Calculated properties

r2SCAN meta-GGA predicts that orthorhombic Y2ScInN4 in Cmmm (under an applied pressure of 5 GPa) has a lattice constant a of 6.642 Å, a cell length b of 9.441 Å, a unit cell dimension c of 3.344 Å, a volumetric mass density of 6.234 g/cm³, a mean NN distance of 2.317 Å and a smallest first-neighbour distance of yttrium of 2.359 Å.

MACE-MPA-0 (machine-learned potential) gives orthorhombic PbSO in P2_12_12 (remark: doubtful: it relaxed to a cell whose proportions differ from the given one's by over 8%) a formation enthalpy of -0.61 eV per atom.

revTPSS predicts that tetragonal SrHfSb in I4/mmm has a N(E) within ~0.2 eV of E_F of 0.885 states/eV per atom.

MS2 predicts that orthorhombic Ba2CuAgGe6 in Amm2 has a N(E) within ~0.4 eV of E_F of 0.270 states/eV per atom.

PET-MAD-S 1.6 (machine-learned potential) gives TiTaSb in I4/mmm a softest optical mode frequency at q = 0 (negative if unstable) of 88.02 cm-1.

MACE-MPA-0+D3(BJ) (machine-learned potential) predicts that trigonal Ge3Ga3Sb3SeS2 in P31m has an average volume per atom of 26.5 Å³/atom.

r2SCAN meta-GGA predicts that VCrIr3Ni3 in P-6m2 has a mean NN distance of 2.564 Å, a lattice constant a of 5.310 Å, a unit cell dimension c of 4.122 Å and a mean bond length between the Ni site and its 12 nearest neighbours of 2.610 Å.

PET-OMat-S (machine-learned potential) predicts that trigonal HgMn3SeTe3 in P3m1 (remark: not the ground state) has a softest optical mode frequency at q = 0 (negative if unstable) of 21.99 cm-1.